A Zn atom (neighbours O at 1.91, 1.95 and 2.00 Å; H at 1.69 Å; nearest metal Zn at 3.02 Å; 1.69 Å from the defect) at an O vacancy holding one H (charge -1; as H on metal; the missing O was bonded to 2 In and 2 Zn; nearest metals Zn at 1.7 Å, Zn at 1.9 Å, In at 2.7 Å, In at 2.7 Å and Ga at 3.2 Å) in amorphous InGaZnO₄ generated with a cooling rate of 270 K/ps was studied in r2SCAN ΔSCF (remark: not checked against measurements; a learned potential made the glass; metals trap two of the electrons, and in HSE06 such forms are almost never as stable as charge +1; includes a lasting rearrangement of the glass; without the cell's charged background, about 0.2 eV higher per unit of positive charge), where its ΔE_B(Zn 2p) with respect to the pristine-film Zn average equals 0.08 eV.